{"formula": "Ti replacing Al at the coincidence interface between Al3Sc(111) and Ru(0001)", "case": "solute replacing Al at its most open site, area per solute 0.87 nm², 3:13 surface unit-cell matching, misorientation 16.1°, Ru ε = 2.7% / 2.7%", "xc": "r2SCAN meta-GGA", "remark": "not checked against measurements; an idealized interface, with no sites tried inside the Ru", "solute segregation energy, referenced to a substitutional site in bulk Al3Sc (negative values favour segregation) [eV]": 0.04}
{"formula": "substitutional W on the Al sublattice at the Al3Sc(111)/N-terminated wurtzite AlN(000-1) coincidence interface", "case": "1 solute per 1.16 nm², 4:13 surface unit cell match, twist angle 13.9°, AlN strain 3.2% and 3.2%", "xc": "r2SCAN meta-GGA", "remark": "not checked against measurements; an idealized interface, with no sites tried inside the AlN", "segregation energy at the most stable site, relative to a substitutional site in bulk Al3Sc (negative = favorable segregation) [eV]": -1.13}